crystal	space group	case	functional	remark	result
CdI2-type S$_2$Si	-	iron-for-silicon substitution, 1 out of 9	optPBE-vdW	-	net spin moment of the cell 1.997 μB; largest spin moment on one atom 1.766 μB
Ba$_2$O$_5$W	Pnma	ruthenium-for-tungsten substitution, 1 out of 4	MS1	-	net spin moment of the cell 2.001 μB; largest spin moment on one atom 1.212 μB
HgMg$_2$Te$_4$Zn	P$\bar{4}$m2	gallium-for-zinc substitution, 1 out of 4	r²SCAN+D3(BJ)-ATM	doubtful	net spin moment of the cell 0.500 μB; largest spin moment on one atom 0.133 μB
Li$_2$NbO$_3$	C2/m	vanadium-for-niobium substitution, 1 out of 6	r²SCAN+D3(BJ)	-	net spin moment of the cell 2 μB; largest spin moment on one atom 1.503 μB
KCeS2	R-3m	La substituting for Ce, 1 in 7	r2SCAN	-	net spin moment of the cell 6 μB; largest spin moment on one atom 0.980 μB
Al$_3$In$_2$P$_3$Sb$_2$	R3m	magnesium-for-indium substitution (next to 1 P and 3 Sb), 1 out of 8	LDA	doubtful: the moment doesn't fit the electron count, so bands are partly filled on this k-mesh	net spin moment of the cell 0.582 μB; largest spin moment on one atom 0.056 μB
FeSi$_2$	Cmce	silver-for-iron substitution (site 2 of 2), 1 out of 8	PBEsol	doubtful	net spin moment of the cell 0.235 μB; largest spin moment on one atom 0.066 μB
Al$_3$Ga$_3$In$_2$N$_8$	R3m	cadmium-for-aluminum substitution (site 1 of 3), Cd doping level: 16.7%	r²SCAN+D3(BJ)	doubtful: the moment doesn't fit the electron count, so bands are partly filled on this k-mesh	net spin moment of the cell 0.605 μB; largest spin moment on one atom 0.391 μB
CdFr$_2$Te$_2$	Ibam	indium-for-cadmium substitution, 1 out of 6	GAM	doubtful: the moment doesn't fit the electron count, so bands are partly filled on this k-mesh	net spin moment of the cell 0.889 μB; largest spin moment on one atom 0.179 μB
Ruddlesden-Popper Ba$_2$O$_4$Zr	-	germanium-for-oxygen substitution (next to 1 Zr), 1 out of 20	TM	-	net spin moment of the cell 2 μB; largest spin moment on one atom 0.656 μB
Bi$_2$KNa$_2$Rb$_3$	P3m1	selenium-for-bismuth substitution (site 1 of 2), 1 out of 8	HSE06	-	net spin moment of the cell 1 μB; largest spin moment on one atom 0.010 μB
BiCs$_2$Li	Cmcm	neutral bismuth vacancy, 32 atoms/cell	r2SCAN	doubtful	net spin moment of the cell 1 μB